Q: What does r2SCAN meta-GGA give for CaBe2Ge2-type YIr2Si2 (uniaxially strained by +2.4% along [001], zero transverse strain)?
A: The density of states within about 0.2 eV of the Fermi level is 0.496 states/eV per atom, the energy relative to the unstrained cell is 7.875 meV/atom and the uniaxial stress, positive in tension is 6.357 GPa.

Q: What does rSCAN give for CdSb2S4 (R-3m, No. 166) (remark: doubtful: it includes the strain energy of another functional's geometry)?
A: The formation energy is -0.37 eV per atom.

Task: estimate the PET-OMat-S (machine-learned potential) result for CdGaPSe (R3m, No. 160) (remark: without LO-TO splitting).
Answer: highest zone-center phonon frequency 307 cm⁻¹

Q: What does rev-vdW-DF2 give for Hf2TiSe4Te2 (Cm, No. 8)?
A: The density of states within about 0.2 eV of the Fermi level is 0.281 states/eV per atom.